Simulation summary

| Compound | System | Theory | Remark | Result |
|---|---|---|---|---|
| clean TiN (100) facet | reaction C2H5O* + H2 → EtOH + H* at a full inhibitor layer of ethanol (bound by EtOH → C2H5O* + ½ H2; 6.7 per nm²), lateral cell area: 1.78 nm² | RPBE//r2SCAN+rVV10 | r2SCAN+rVV10 missed its lab check on layers' densities and losses | activation energy from the adsorbed state 0.45 eV; transition-state energy relative to the separated reactants 0.93 eV; reaction energy from the separated reactants to the adsorbed products 0.85 eV; reaction energy to the fully separated products, referenced to the separated reactants 1.00 eV; ΔE_des (gaseous product) 0.15 eV |
| pristine (010) facet of Pnma NiSi (smallest lattice constant b) | surface Ni atom (bonded to 5 Si, and to Se of the adsorbate; level with the adsorbate-free surface's top heavy atom) beside reacted H2Se (split into Se (on Ni and Si) and 2 × H (on Si)), coverage = 0.89/nm2 | RPBE ΔSCF on r2SCAN+rVV10 geometries | its lab check passed, but had no case like this; the thin slab distorts; the surface is metastable, as it has a lower form; its calibration, in a metal, may not carry over; other products may be lower | BE(Ni 2p3/2) relative to the Fermi edge with single-line experimental calibration 853.02 eV |